Computed values

r2SCAN gives monoclinic Ba(N₃)₂ (space group No. 11) (based on the r²SCAN-rVV10 crystal structure) an optical permittivity ε_opt of 2.98.